bare, unpassivated (-111) surface of the monoclinic polymorph of ZrO2, Hf atom (bonded to 3 N and 5 C, and to 2 O of the surface) of intact adsorbed HfCp(NMe2)3, coverage = 0.75/nm2
functional: r2SCAN+rVV10
shortest Hf–N bond: 2.12 Å
longest Hf–N bond length: 2.37 Å
shortest Hf–C bond: 2.57 Å
longest Hf–C bond length: 2.62 Å
shortest Hf(adsorbate)–O(surface) bond length: 2.17 Å
maximum Hf–O bond distance to the substrate: 2.40 Å

α-cristobalite SiO2(101) surface with 4.9 single silanol groups per nm², Hf atom (in C9H17HfN2O3; bonded to 2 N and 5 C, and to O of the surface) of the adsorbed product of the step O-Hf(C5H5)(NMe2)2* + O3 → O-Hf(C5H5)(NMe2)(NMeCH2-OOOH)* (earlier: HfCp(NMe2)3 binds at O-H and loses NMe2 as HNMe2), coverage = 0.61/nm2
functional: r2SCAN+rVV10
remark: the product may have lower forms
shortest Hf–N bond: 2.04 Å
longest Hf–N bond length: 2.10 Å
shortest Hf–C bond: 2.47 Å
longest Hf–C bond length: 2.53 Å
length of the Hf-O bond to the substrate: 1.97 Å
height above the topmost non-hydrogen atom of the adsorbate-free surface: 1.7 Å

bare monoclinic HfO2(-111), Hf atom (bonded to 4 N, and to 2 O of the surface) of intact adsorbed Hf(NEtMe)4, coverage 0.76 per nm²
functional: r2SCAN+rVV10
shortest Hf–N bond: 2.06 Å
longest Hf–N bond length: 2.30 Å
shortest Hf(adsorbate)–O(surface) bond length: 2.15 Å
maximum Hf–O bond distance to the substrate: 2.39 Å
height above the topmost non-hydrogen atom of the adsorbate-free surface: 1.6 Å

β-Si3N4(0001) surface with 6.0 NH2 and 6.0 NH groups per nm², Hf atom (in H6HfN3; bonded to 3 N, and to 2 N of the surface) of the adsorbed product of the step N-Hf(NH2)2(NEtMe)* + NH3 → N-Hf(NH2)3* + HNEtMe (earlier: Hf(NEtMe)4 binds at N-H and loses NEtMe as HNEtMe, then NH3 replaces the grafted group's NEtMe with NH2, releasing HNEtMe (twice)), coverage = 0.67/nm2
functional: r2SCAN+rVV10
remark: the product may have lower forms
shortest Hf–N bond: 2.04 Å
longest Hf–N bond length: 2.10 Å
shortest Hf(adsorbate)–N(surface) bond length: 2.13 Å
maximum Hf–N bond distance to the substrate: 2.53 Å
height above the topmost non-hydrogen atom of the adsorbate-free surface: 1.5 Å